Cs2RbI3 (cesium rubidium iodide) in I4/mmm, +3% uniaxial strain along [001] by DFT (PBEsol) -> average strain perpendicular to the loading direction -0.271 %
titanium monosulfide (TiS) in P-6m2, -2% uniaxial strain along [0001] by DFT (PBEsol) -> average strain perpendicular to the loading direction 0.610 %
Si2GeSn in P3m1, +3% uniaxial strain along [11-20] by DFT-LDA -> average strain perpendicular to the loading direction -0.785 %
CdZnSeTe in R3m, +1.5% uniaxial strain along [1-100] by DFT (PBEsol) -> average strain perpendicular to the loading direction -0.470 %
Cd3Zn2S3Se2 in R3m, -1.5% uniaxial strain along [1-100] by DFT (PBEsol) -> average strain perpendicular to the loading direction 0.511 %
KNaNiF4 (potassium sodium nickel fluoride) in I4mm, +2% uniaxial strain along [110] by DFT (PBEsol) -> average strain perpendicular to the loading direction -0.661 %
AuZn2 in I4/mmm, +2.25% uniaxial strain along [110] by DFT (PBEsol) -> average strain perpendicular to the loading direction -0.722 %
ScCu2InO4 (scandium copper indium oxide) in P-3m1, +2% uniaxial strain along [1-100] by DFT (PBE) -> average strain perpendicular to the loading direction -0.459 %
Co-Pd compound Co5Pd in P-3m1, -1.6% uniaxial strain along [1-100] by DFT (PBEsol) -> average strain perpendicular to the loading direction 0.492 %
GaAlNAs in P3m1, +3% uniaxial strain along [1-100] by DFT (PBEsol) -> average strain perpendicular to the loading direction -0.984 %
WMoS2Se2 in P3m1, -2% uniaxial strain along [11-20] by PBE+D3(BJ) -> average strain perpendicular to the loading direction 0.334 %
NaMgAs (sodium magnesium arsenide) in P4/nmm, -1.5% uniaxial strain along [001] by DFT (PBE) -> average strain perpendicular to the loading direction 0.375 %